We ran GW (G0W0@HSE06) on CuAu-ordered CuInS2 (P-4m2) (+1.6% biaxial strain in the (001) plane) and found that its onset of the high-absorption region (α ≥ 10/μm) is 2.293 eV, its reflectance (589 nm) is 23.61 %, its refractive index at a wavelength of 589 nm is 2.828, its extinction coefficient k at 589 nm is 0.394, its refractive index at a wavelength of 193 nm is 2.561 and its extinction coefficient k at 193 nm is 1.545. Measurements on unstrained CuInS2 (chalcopyrite, I-42d) find a refractive index of 2.6.
We ran HSE12s on RbAgC2 (P4_2/mmc) and found that its onset of the high-absorption region (α ≥ 10/μm) is 4.156 eV, its reflectance (589 nm) is 8.968 %, its refractive index at a wavelength of 589 nm is 1.855, its extinction coefficient k at 589 nm is 0.000, its refractive index at a wavelength of 193 nm is 1.377 and its extinction coefficient k at 193 nm is 0.676.
We ran mBEEF on ordered Ba0.5Sr0.5TlI3 (R3) and found that its onset of the high-absorption region (α ≥ 10/μm) is 4.302 eV, its reflectance (589 nm) is 10.79 %, its refractive index at a wavelength of 589 nm is 1.978, its extinction coefficient k at 589 nm is 0.000, its refractive index at a wavelength of 193 nm is 1.531 and its extinction coefficient k at 193 nm is 1.229.
When BaZnO2 (P4/nmm) is calculated with mBJ, the onset of the high-absorption region (α ≥ 10/μm) is 4.995 eV, the reflectance (589 nm) is 10.54 %, the refractive index at a wavelength of 589 nm is 1.962, the extinction coefficient k at 589 nm is 0.000, the refractive index at a wavelength of 193 nm is 2.382 and the extinction coefficient k at 193 nm is 0.581.